Calculations on VCrCl4I2 [C2/m] with HSE (remark: not the ground state) yield a theoretical electronic band gap of 1.88 eV.